With ωB97X-D3(BJ), we obtain for gaseous TeMe(SiH3)⁻ (doublet, in loosely held pieces, anion of: methyl(silyl)tellurium) a r(Te-C) of 3.561 angstrom and a r(Te-Si) of 2.404 angstrom. Calculations on gaseous TeMeCl⁻ (doublet, anion of: chloro(methyl)tellurium) with ωB97X-D3(BJ) yield a r(Te-C) of 2.135 angstrom, a r(Te-Cl) of 2.906 angstrom and a C–Te–Cl valence angle of 80 deg. With PBE0-D3(BJ), we obtain for gaseous TeMeI a R(Te-C), central atom-ligand of 2.134 angstrom, a R(Te-I), central atom-ligand of 2.687 angstrom, a q(Te) of the central atom, IAO of 0.26 e and a central-atom Te charge from Bader charge analysis of 0.40 e. With PBE0-D3(BJ), we obtain for gaseous TeMe(SiH3) a R(Te-C), central atom-ligand of 2.150 angstrom, a R(Te-Si), central atom-ligand of 2.484 angstrom, a q(Te) of the central atom, IAO of 0.06 e and a central-atom Te charge from Bader charge analysis of -0.24 e. With PBE0-D3(BJ), we obtain for gaseous TeMe(SiMe3) a R(Te-C), central atom-ligand of 2.151 angstrom, a R(Te-Si), central atom-ligand of 2.508 angstrom, a q(Te) of the central atom, IAO of -0.01 e and a central-atom Te charge from Bader charge analysis of -0.31 e.